[ωB97X-D3(BJ)] TS of the protolysis SiHClI2(g) + HCl(g) → SiCl2I2(g) + H2(g), via the spin-singlet route: H···H distance (forming bond) = 0.93 angstrom, MBO of the forming H–H bond = 0.42
[ωB97X-D3(BJ)] the transition state of the gas-phase protolysis SiH2I2 + CH3C(O)OH → SiHI2OC(CH3)(O) + H2, singlet path: H···H distance (forming bond) = 0.99 angstrom, MBO of the forming H–H bond = 0.43
[ωB97X-D3(BJ)] TS of the protolysis SiH2I2(g) + CH3CH2OH(g) → SiHI2OCH2CH3(g) + H2(g), via the spin-singlet route: H···H distance (forming bond) = 1.13 angstrom, MBO of the forming H–H bond = 0.36